DFT results

AbC CbA-stacked SnSSe/ZrSe2 heterobilayer with SnSSe on top, ordered Se-Sn-S from the bottom, stacking order: bottom → top, anions: uppercase, in-plane lattices: strained to match by optB86b-vdW (remark: not checked against measurements; sensitive to the choice of valence shells) → total energy relative to the AbC AcB stacking 83.70 meV per unit cell, vdW gap d_vdW (atomic plane to atomic plane) 3.624 angstrom